Crystal & Case & Method & r(Nb-Nb) [angstrom] & Distance between the closest pair of niobium and chlorine atoms [angstrom] \\
\hline
gaseous [(NbCl5)2]⁺ & doublet, cation of: niobium pentachloride dimer & ωB97X-D3(BJ) & 3.869 & 2.212 \\